DFT results

Within HSE06@PBE, the TlYS2(11-20) surface (space group R-3m, #166) (5.9-Å-thick slab) is found to have a CBM depth below vacuum of 2.8 eV.
the ordered In0.5Al0.5P0.5As0.5(11-20) surface (space group R3m, #160) (4.1-Å-thick slab) was studied in HSE06, where its CBM depth below vacuum equals 3.4 eV.